When dicobalt germanide (Co2Ge) (space group No. 62) (+2% biaxial strain in the (010) plane, other dimensions held) is calculated with GGA-PBEsol (remark: doubtful), the energy relative to the unstrained cell is 11.86 meV/atom.
When Al6N3PAs2 (space group Cm) (-4.5% uniaxial strain along [001], other dimensions held) is calculated with PET-OMAD-S (machine-learned potential), the energy relative to the unstrained cell is 17.70 meV/atom and the uniaxial stress, positive in tension is -8.379 GPa.